Computed values

Task: estimate the DFT (r2SCAN) result for a (110)-oriented Ca2(O2)F2 surface [C2/m] (outermost layer F, subsurface Ca).
Answer: outer atoms move out from slab middle (F) -0.26 Å

Q: What does DFT (r2SCAN) give for a (101)-oriented SrMnSbF surface [P4/nmm] (outermost layer Sb, subsurface MnF)?
A: The outer atoms move out from slab middle (Sb) is 0.12 Å.